Computed values

With r2SCAN, we obtain for intermetallic La5AuGa4 in P4/mmm an imaginary part of the interband dielectric function at 0.5 eV of 55, an imaginary part of the interband dielectric function at 0.75 eV of 40, an imaginary part of the interband dielectric function at 1 eV of 46, an imaginary part of the interband dielectric function at 1.25 eV of 46, an imaginary part of the interband dielectric function at 1.5 eV of 34 and an imaginary part of the interband dielectric function at 2 eV of 22. With r2SCAN, we obtain for Mg3Pd4Sn in I4/mmm an imaginary part of the interband dielectric function at 3 eV of 8.4 and an imaginary part of the interband dielectric function at 5 eV of 5.0. With r2SCAN, we obtain for Sc3ZrSn2N2 in P3m1 an imaginary part of the interband dielectric function at 3 eV of 12 and an imaginary part of the interband dielectric function at 5 eV of 7.8. With r2SCAN, we obtain for Y2Ti2Ge2N in I4/mmm an imaginary part of the interband dielectric function at 3 eV of 11 and an imaginary part of the interband dielectric function at 5 eV of 6.8. Calculations on intermetallic LaIn2Bi in P4/mmm with r²SCAN+rVV10 yield an imaginary part of the interband dielectric function at 0.5 eV of 82, an imaginary part of the interband dielectric function at 0.75 eV of 54, an imaginary part of the interband dielectric function at 1 eV of 42, an imaginary part of the interband dielectric function at 1.25 eV of 32, an imaginary part of the interband dielectric function at 1.5 eV of 29 and an imaginary part of the interband dielectric function at 2 eV of 15. Calculations on CeMo2Si2C in P4/mmm with r2SCAN yield an imaginary part of the interband dielectric function at 3 eV of 16 and an imaginary part of the interband dielectric function at 5 eV of 10. With r2SCAN, we obtain for Y2Mg3Ag9 in C222 an imaginary part of the interband dielectric function at 3 eV of 6.6 and an imaginary part of the interband dielectric function at 5 eV of 4.9. With r2SCAN, we obtain for intermetallic SrInGa3 in Cmcm an imaginary part of the interband dielectric function at 3 eV of 16 and an imaginary part of the interband dielectric function at 5 eV of 5.5. Calculations on intermetallic Ti2Ta4Nb in P-1 with r2SCAN yield an imaginary part of the interband dielectric function at 0.5 eV of 167, an imaginary part of the interband dielectric function at 0.75 eV of 83, an imaginary part of the interband dielectric function at 1 eV of 41, an imaginary part of the interband dielectric function at 1.25 eV of 24, an imaginary part of the interband dielectric function at 1.5 eV of 17 and an imaginary part of the interband dielectric function at 2 eV of 12. Calculations on intermetallic HfRhZn3 in P21/m with r2SCAN yield an imaginary part of the interband dielectric function at 3 eV of 17 and an imaginary part of the interband dielectric function at 5 eV of 8.8. With r2SCAN, we obtain for intermetallic Mg3Ir2PdIn3 in P-62m an imaginary part of the interband dielectric function at 3 eV of 12 and an imaginary part of the interband dielectric function at 5 eV of 6.2. Calculations on Nb3B2 (niobium boride) in P4/mbm with r2SCAN yield an imaginary part of the interband dielectric function at 3 eV of 18 and an imaginary part of the interband dielectric function at 5 eV of 13. With r2SCAN, we obtain for intermetallic Ca2NiAg in Amm2 an imaginary part of the interband dielectric function at 3 eV of 7.2 and an imaginary part of the interband dielectric function at 5 eV of 1.8. Calculations on intermetallic Nb2Ru3Ga in Cmmm with r2SCAN yield an imaginary part of the interband dielectric function at 0.5 eV of 46, an imaginary part of the interband dielectric function at 0.75 eV of 30, an imaginary part of the interband dielectric function at 1 eV of 24, an imaginary part of the interband dielectric function at 1.25 eV of 24, an imaginary part of the interband dielectric function at 1.5 eV of 26 and an imaginary part of the interband dielectric function at 2 eV of 26. Calculations on Hf2Ta2Al3 in P6/mmm with r2SCAN yield an imaginary part of the interband dielectric function at 3 eV of 12 and an imaginary part of the interband dielectric function at 5 eV of 8.2. With r2SCAN, we obtain for Ca2Rh5B4 in Fmmm an imaginary part of the interband dielectric function at 3 eV of 11 and an imaginary part of the interband dielectric function at 5 eV of 7.3. Calculations on intermetallic BaCaGa in C2/m with r2SCAN yield an imaginary part of the interband dielectric function at 0.5 eV of 49, an imaginary part of the interband dielectric function at 0.75 eV of 31, an imaginary part of the interband dielectric function at 1 eV of 27, an imaginary part of the interband dielectric function at 1.25 eV of 21, an imaginary part of the interband dielectric function at 1.5 eV of 16 and an imaginary part of the interband dielectric function at 2 eV of 10. With r2SCAN, we obtain for intermetallic YMgPt2 in P4/mmm an imaginary part of the interband dielectric function at 0.5 eV of 78, an imaginary part of the interband dielectric function at 0.75 eV of 52, an imaginary part of the interband dielectric function at 1 eV of 33, an imaginary part of the interband dielectric function at 1.25 eV of 16, an imaginary part of the interband dielectric function at 1.5 eV of 19 and an imaginary part of the interband dielectric function at 2 eV of 9.5. Calculations on Sc2RhGe (scandium rhodium germanide) in P21/m with r2SCAN yield an imaginary part of the interband dielectric function at 0.5 eV of 26, an imaginary part of the interband dielectric function at 0.75 eV of 25, an imaginary part of the interband dielectric function at 1 eV of 27, an imaginary part of the interband dielectric function at 1.25 eV of 29, an imaginary part of the interband dielectric function at 1.5 eV of 25 and an imaginary part of the interband dielectric function at 2 eV of 18. Calculations on intermetallic Mn2Ni3Ir3 in Pmmm with r2SCAN yield an imaginary part of the interband dielectric function at 0.5 eV of 140, an imaginary part of the interband dielectric function at 0.75 eV of 78, an imaginary part of the interband dielectric function at 1 eV of 58, an imaginary part of the interband dielectric function at 1.25 eV of 44, an imaginary part of the interband dielectric function at 1.5 eV of 37 and an imaginary part of the interband dielectric function at 2 eV of 33. With r2SCAN, we obtain for intermetallic CaIrAl in Pbcm an imaginary part of the interband dielectric function at 0.5 eV of 59, an imaginary part of the interband dielectric function at 0.75 eV of 28, an imaginary part of the interband dielectric function at 1 eV of 21, an imaginary part of the interband dielectric function at 1.25 eV of 22, an imaginary part of the interband dielectric function at 1.5 eV of 19 and an imaginary part of the interband dielectric function at 2 eV of 18. Calculations on SrLa6Te8 (strontium lanthanum telluride) in Fm-3m with r²SCAN+rVV10 yield an imaginary part of the interband dielectric function at 3 eV of 4.6 and an imaginary part of the interband dielectric function at 5 eV of 9.3. With r2SCAN, we obtain for Ti2PtZn2 in I4/mmm an imaginary part of the interband dielectric function at 3 eV of 18 and an imaginary part of the interband dielectric function at 5 eV of 10. With r²SCAN+rVV10, we obtain for MnTaTe4 in P-3m1 an imaginary part of the interband dielectric function at 0.5 eV of 54, an imaginary part of the interband dielectric function at 0.75 eV of 27, an imaginary part of the interband dielectric function at 1 eV of 15, an imaginary part of the interband dielectric function at 1.25 eV of 13, an imaginary part of the interband dielectric function at 1.5 eV of 12 and an imaginary part of the interband dielectric function at 2 eV of 9.6.